Computed values

r²SCAN+rVV10 predicts that GeCl4/H(1 ML, fcc)/Ru(0001) (coverage 0.99 per nm², intact) has a d_min(Cl_ads···Ru_surf), nonbonded of 3.90 Å and a largest change in Ge–Cl bond distance upon adsorption of 0.002 Å.
DFT-LDA gives wurtzite AlN with Zn on 16.7% of the cation sites and Hf on 16.7% of the cation sites ((0001) film at -3% biaxial strain, one quasi-random Al32Zn8Hf8N48 cell) (remark: not checked against measurements) an a-axis length of 3.097 Å and a lattice constant c of 5.150 Å.
r2SCAN meta-GGA gives niobium and nitrogen co-doped monoclinic HfO2 (P21/c) with cation-site and anion-site dopant fractions of 12.5% and 6.25% respectively (stress-free, one quasi-random Hf28Nb4O60N4 cell) (remark: not checked against measurements) a mean optical dielectric constant of 5.00.
CCSD(T)//ωB97X-D3(BJ) gives the gas-phase dissociative ionization e⁻ + GaMe3(C2H4) → GaMe3 + C2H4⁺ + 2 e⁻ (remark: not checked against measurements) a 0 K thermochemical threshold energy of 10.69 eV.